Computed values

| Compound | Symmetry | Case | Theory | Remark | Result |
|---|---|---|---|---|---|
| Zr4NiSn | P4/mcc | neutral Ni vacancy (VNi), 24-atom cell, from the pure elements | PET-OMat-S (machine-learned potential) | - | formation energy 1.86 eV |
| CdGa5Al5O16 | Cm | neutral O vacancy (VO) (site 8 of 12), 27-atom cell, from the pure elements | r2SCAN | - | formation energy 5.47 eV |
| PbZn2CdSSe3 | Pmm2 | - | SCAN+rVV10 | - | computed band gap 1.14 eV |
| HfGaAl | P4/nmm | - | LDA | - | density of states within about 0.2 eV of the Fermi level 0.372 states/eV per atom; shear modulus (Hill average) 55.42 GPa; Young's modulus (Hill average) 145.0 GPa; elastic constant C11 199.8 GPa; elastic constant C12 128.2 GPa; elastic constant C13 56.51 GPa |
| InSiO3 | P-31m | - | SevenNet-l3i5 (machine-learned potential) | - | lowest optical phonon at the zone centre (negative if imaginary) 119.7 cm⁻¹ |
| FeRh4AuGa2 | P4/mmm | neutral Au vacancy (VAu), 32-atom cell, from the pure elements | PBEsol | - | formation energy 1.37 eV |
| LiF2H | P63/mmc | neutral H self-interstitial (H_i), 32-atom cell | Hartree-Fock | - | computed widest gap near the Fermi level 15.06 eV; computed gap between filled and empty levels 15.06 eV |
| CsNaHgTe2 | I-4m2 | (100) facet, 4.8 Å film | HSE06 | - | surface energy 0.15 J/m2 |
| YScAuAg | F-43m | (110) facet, 7.4 Å film | PBEsol | - | density of states within about 0.2 eV of the Fermi level 0.993 states/eV per atom |
| Ga3AlNAs3 | Pmm2 | neutral As vacancy (site 2 of 3), 32-atom cell, from the pure elements | PBEsol | - | formation energy 2.22 eV |
| Zn3Se2S | I-4m2 | - | r2SCAN | - | shear modulus (Hill average) 32.49 GPa; Young's modulus (Hill average) 84.52 GPa; elastic constant C11 122.8 GPa; elastic constant C12 32.14 GPa; elastic constant C13 57.18 GPa; elastic constant C33 96.80 GPa |
| PtNi5 | P-3m1 | (10-10) facet, 6.6 Å film | HSE06 | doubtful: it includes the strain energy of another functional's geometry | surface energy 1.79 J/m2 |